Calculated properties

Zr5RuSb2 (I4/mcm) by DFT (r2SCAN) => formation energy -0.66 eV per atom
(N2O)(SO2F2)2 (No. 1) by r2SCAN+rVV10 => formation energy -1.27 eV per atom
CsPt3Ga4 (No. 123) by DFT (r2SCAN) => formation energy -0.50 eV per atom
CsK2Sb (cesium potassium antimonide) (No. 225) by HSE06+D3 => formation energy -0.57 eV per atom
Ta2Ga2C (No. 194) by DFT (r2SCAN) => formation energy -0.46 eV per atom
Cu2Ni4(TeO6)(TeO3)2 (No. 2) by r2SCAN+U => formation energy -1.11 eV per atom
Ti11OsO24 (No. 21) by r2SCAN+U => formation energy -3.09 eV per atom
Ba5Nb16O23F2 (No. 139) by DFT (r2SCAN) => formation energy -2.68 eV per atom
Cu2CdGeTe4 (No. 121) by HSE06+D3 => formation energy -0.21 eV per atom
Sc3SbTe (No. 62) by DFT-PBEsol => formation energy -0.95 eV per atom
Sc2Co2In (No. 127) by DFT (r2SCAN) => formation energy -0.29 eV per atom
Sr11As6O2 (P-4m2) by DFT (r2SCAN) => formation energy -1.68 eV per atom
Er3Pt (Pnma) by DFT (r2SCAN) => formation energy -0.81 eV per atom
TiCrFe2Sb2 (No. 122) by DFT-PBEsol => formation energy -0.22 eV per atom
CaMgW2N4 (No. 164) by r2SCAN+rVV10 => formation energy -1.15 eV per atom
Sr3CuO2(O2)2 (No. 14) by r2SCAN+U => formation energy -2.10 eV per atom
SrNiO3 (strontium nickelate) (No. 61) by r2SCAN+U => formation energy -1.87 eV per atom
Co2Zn (No. 11) by DFT (r2SCAN) => formation energy 0.04 eV per atom
Ba3Ru8O24 (P2/m) by DFT (r2SCAN) => formation energy -1.45 eV per atom
Ni4TlPb4Bi8 (No. 4) by DFT (r2SCAN) => formation energy 0.01 eV per atom
PbSnO4 (Cmmm) by DFT (r2SCAN) => formation energy -1.40 eV per atom
Ta3PbC2S2 (No. 194) by DFT (r2SCAN) => formation energy -0.81 eV per atom
Ga4RhN5 (No. 115) by DFT (r2SCAN) => formation energy -0.39 eV per atom
Ga2SiS2 (No. 164) by r2SCAN+D4 => formation energy -0.60 eV per atom